First-principles data

crystal  symmetry  method  result
orthorhombic SrIr2Zn5  Immm  DFT-r2SCAN  mean Bader atomic volume of strontium 19.9 Å³; mean Bader atomic volume of iridium 25.4 Å³; mean Bader atomic volume of zinc 16.5 Å³
Lu5Ga3O  I4/mcm  DFT-r2SCAN  mean Bader atomic volume of lutetium 16.7 Å³; mean Bader atomic volume of gallium 31.5 Å³; mean Bader atomic volume of oxygen 13.1 Å³
KSbP2S6  P21  DFT-r2SCAN  mean Bader atomic volume of potassium 21.9 Å³; mean Bader atomic volume of antimony 22.6 Å³; mean Bader atomic volume of phosphorus 11.0 Å³; mean Bader atomic volume of sulfur 31.7 Å³
orthorhombic Ca3Mg11  Immm  DFT-r2SCAN  mean Bader atomic volume of calcium 18.1 Å³; mean Bader atomic volume of magnesium 29.8 Å³
triclinic NaLi2TiBr6  P1  r²SCAN+U+rVV10  mean Bader atomic volume of sodium 9.2 Å³; mean Bader atomic volume of lithium 3.9 Å³; mean Bader atomic volume of titanium 10.4 Å³; mean Bader atomic volume of bromine 36.9 Å³
trigonal KSc(SO4)2  P-3m1  DFT-r2SCAN  mean Bader atomic volume of potassium 20.2 Å³; mean Bader atomic volume of scandium 8.3 Å³; mean Bader atomic volume of sulfur 3.5 Å³; mean Bader atomic volume of oxygen 16.9 Å³
orthorhombic Ca4Cu3Si  Pmm2  DFT-r2SCAN  mean Bader atomic volume of calcium 16.3 Å³; mean Bader atomic volume of copper 30.8 Å³; mean Bader atomic volume of silicon 34.1 Å³
orthorhombic Ba3H5I  Cmcm  DFT-r2SCAN  mean Bader atomic volume of barium 27.5 Å³; mean Bader atomic volume of hydrogen 13.3 Å³; mean Bader atomic volume of iodine 48.6 Å³
CoNi5As  P4/mmm  DFT-r2SCAN  mean Bader atomic volume of cobalt 10.6 Å³; mean Bader atomic volume of nickel 11.2 Å³; mean Bader atomic volume of arsenic 15.3 Å³
Au5In3  Cmmm  DFT-r2SCAN  mean Bader atomic volume of gold 21.0 Å³; mean Bader atomic volume of indium 16.5 Å³
orthorhombic Ca4IrGa3  Pmm2  DFT-r2SCAN  mean Bader atomic volume of calcium 15.8 Å³; mean Bader atomic volume of iridium 37.8 Å³; mean Bader atomic volume of gallium 33.5 Å³
rhombohedral Y2Mn5Co12  R-3m  DFT-r2SCAN  mean Bader atomic volume of yttrium 14.6 Å³; mean Bader atomic volume of manganese 11.8 Å³; mean Bader atomic volume of cobalt 14.0 Å³
Y2Ni3AgSi4  P-4m2  DFT-r2SCAN  mean Bader atomic volume of yttrium 14.5 Å³; mean Bader atomic volume of nickel 15.0 Å³; mean Bader atomic volume of silver 18.3 Å³; mean Bader atomic volume of silicon 15.7 Å³
tetragonal La2YPd4Ge3  P-4m2  DFT-r2SCAN  mean Bader atomic volume of lanthanum 22.5 Å³; mean Bader atomic volume of yttrium 15.7 Å³; mean Bader atomic volume of palladium 21.9 Å³; mean Bader atomic volume of germanium 20.2 Å³
hexagonal Nb2Mn3Pt  P63/mmc  DFT-r2SCAN  mean Bader atomic volume of niobium 15.8 Å³; mean Bader atomic volume of manganese 12.8 Å³; mean Bader atomic volume of platinum 21.3 Å³
La3Ni2Cu9  Immm  DFT-r2SCAN  mean Bader atomic volume of lanthanum 20.8 Å³; mean Bader atomic volume of nickel 14.3 Å³; mean Bader atomic volume of copper 15.5 Å³
rhombohedral LaRhIr2  R-3m  DFT-r2SCAN  mean Bader atomic volume of lanthanum 19.2 Å³; mean Bader atomic volume of rhodium 16.2 Å³; mean Bader atomic volume of iridium 19.0 Å³
monoclinic Nd2(SO4)3  C2/c  DFT-r2SCAN  mean Bader atomic volume of neodymium 15.9 Å³; mean Bader atomic volume of sulfur 3.5 Å³; mean Bader atomic volume of oxygen 15.6 Å³
FeC6N2H4Br2  Pmc21  r²SCAN+rVV10  mean Bader atomic volume of iron 10.5 Å³; mean Bader atomic volume of carbon 10.7 Å³; mean Bader atomic volume of nitrogen 16.1 Å³; mean Bader atomic volume of hydrogen 6.0 Å³; mean Bader atomic volume of bromine 36.0 Å³
orthorhombic Sc2PdS  Cmcm  DFT-r2SCAN  mean Bader atomic volume of scandium 11.1 Å³; mean Bader atomic volume of palladium 26.5 Å³; mean Bader atomic volume of sulfur 24.8 Å³
monoclinic Cu2GaSeS2  Cc  DFT-r2SCAN  mean Bader atomic volume of copper 13.7 Å³; mean Bader atomic volume of gallium 13.1 Å³; mean Bader atomic volume of selenium 26.7 Å³; mean Bader atomic volume of sulfur 23.9 Å³
CoSnGe  F-43m  DFT-r2SCAN  mean Bader atomic volume of cobalt 13.7 Å³; mean Bader atomic volume of tin 19.3 Å³; mean Bader atomic volume of germanium 18.2 Å³
C2H6GaI3Se  P21/c  r²SCAN+rVV10  mean Bader atomic volume of gallium 15.1 Å³; mean Bader atomic volume of carbon 11.8 Å³; mean Bader atomic volume of hydrogen 6.8 Å³; mean Bader atomic volume of selenium 26.4 Å³; mean Bader atomic volume of iodine 52.4 Å³
Ca2YCu2Al7  R-3m  DFT-r2SCAN  mean Bader atomic volume of calcium 14.2 Å³; mean Bader atomic volume of yttrium 16.9 Å³; mean Bader atomic volume of copper 22.5 Å³; mean Bader atomic volume of aluminum 19.2 Å³